{"compound": "TaGa2SbO8", "space_group": "Cmmm", "system": "positive charge carriers (holes)", "method": "r2SCAN + SOC", "Seebeck coefficient at 900 K (doping 1e+18 per cm³) [μV/K]": 714, "Seebeck coefficient at 900 K (doping 1e+19 per cm³) [μV/K]": 516, "Seebeck coefficient at 900 K (doping 1e+20 per cm³) [μV/K]": 321, "Seebeck coefficient at 900 K (doping 1e+21 per cm³) [μV/K]": 150}
{"compound": "Cd2HgO3", "space_group": "R-3m", "system": "electron transport", "method": "HSE06 + SOC", "Seebeck coefficient at 900 K (doping 1e+18 per cm³) [μV/K]": -449, "Seebeck coefficient at 900 K (doping 1e+19 per cm³) [μV/K]": -256, "Seebeck coefficient at 900 K (doping 1e+20 per cm³) [μV/K]": -98}